Calculated properties

Crystal & Space group & System & Functional & Surface energy per unit area [J/m²] \\
\hline
MnFe2B4 & Immm, #71 & (110) surface plane & r2SCAN & 2.05 \\
Fe4O5 & Cmcm & (012) surface & r2SCAN & 1.25 \\
TlY4S3 & P63/mmc, #194 & (10-13) surface plane & r2SCAN & 0.93 \\
olivine cadmium orthogermanate & - & (301) surface plane & r2SCAN+rVV10 & 1.04 \\
Mn6Co5Ga & Cmmm, #65 & (001) surface plane & r2SCAN & 2.00 \\
Au2BrCl3 & P-1, #2 & (01-2) surface plane & r2SCAN+rVV10 & 0.24 \\
monoclinic LiYO2 & P21/c & (121) surface & r2SCAN & 0.99 \\
D019 Mg3Al & - & (0001) surface plane & r2SCAN & 0.60 \\
Ti3RhC2 & P63/mmc, #194 & (10-10) surface plane & LDA & 2.45 \\
BiInTe & P3m1 & (11-20) surface & r2SCAN+rVV10 & 0.64 \\
LaCoAs2 & P4/nmm, #129 & (001) surface plane & r2SCAN & 1.39 \\
Cu2B2TeSe3 & C2, #5 & (210) surface plane & r2SCAN & 0.35 \\